{"formula": "MnRhNiPb", "sg": "F-43m", "xc": "DFT-PBEsol", "density of states within about 0.2 eV of the Fermi energy [states/eV per atom]": 0.772, "average electron speed at the Fermi level [10⁵ m/s]": 4.020, "spin polarization near EF [%]": -31.04, "maximum spin magnetic moment on a single atom [Bohr magnetons]": 3.663}